Computed values

r2SCAN+rVV10 gives the ligand transfer F* + SnCl4 → Cl* + SnFCl3, which hands Cl to a top Zn atom (originally bonded to 5 F) on ZnF2(110) (1.65 nm² cell) (remark: the product has a lower form) an equilibrium length of the newly formed Cl-Zn bond in the optimized product structure of 2.35 angstrom.